{"compound": "non-crystalline In–Ga–Zn oxide with [In]:[Ga]:[Zn] = 4:2:3", "system": "O atom (bonded to 1 In, 1 Ga and 2 Zn; to 1 In and 2 Zn without the defect; 3.22 Å from the defect) at an O vacancy holding two H (charge +2; as one H on metal and a hydroxyl; the missing O was bonded to 3 In and 1 Zn; nearest metals In at 2.0 Å, Zn at 2.1 Å, In at 2.3 Å, In at 2.7 Å and Ga at 3.1 Å)", "method": "HSE06 on r²SCAN geometries", "remark": "such values missed their lab check; a learned potential made the glass", "C_Q(¹⁷O) [MHz]": -1.19}
{"compound": "an intermediate of the gas-phase ligand exchange IrF6 + SiH(CH3)3 → IrHF5 + SiF(CH3)3", "system": "quartet, whose only reacting bonds are the old Ir-F and the new Si-F", "method": "PW6B95-D3(BJ)//ωB97X-D3(BJ)", "remark": "not checked against measurements; strong spin-orbit coupling is left out", "enthalpy minus the summed enthalpies of the isolated reactants, all at 298 K [kJ/mol]": -88.7}